| Compound | Space group | Functional | Result |
|---|---|---|---|
| tetragonal PdRh₂V | P4/mmm, #123 | DFT (r2SCAN) | width of hyperbolic range 0.00 eV; mean interband ε2 from 800 to 2500 nm 70 |
| LaIn3Se6 | P21/m | r2SCAN+rVV10 | elastic constant (C11) 91.1 GPa; elastic constant (C12) 52.4 GPa; elastic constant (C13) 48.9 GPa; elastic constant (C22) 109 GPa; elastic constant (C23) 33.0 GPa; elastic constant (C33) 78.1 GPa |